Q: What does DFT-r2SCAN give for SiO2: α-quartz with 2 N, 1 P and 1 H added, and 1 O and 1 Si removed, in charge state +1, structure 7c294f?
A: The energy relative to the starting structure is -3.16 eV.

Q: What does PBEsol give for Si: silicon with 1 B and 1 F added, and 3 Si removed, in charge state −1, structure 3bc032?
A: The energy relative to the starting structure is -0.13 eV.